{"formula": "Zn2Y2Te", "sg": "#187", "xc": "r2SCAN", "field gradient Vzz (Y) [×10²¹ V/m²]": -2.43, "field gradient's asymmetry (Y)": 0.00, "field gradient Vzz (Te) [×10²¹ V/m²]": 4.63, "field gradient's asymmetry (Te)": 0.00}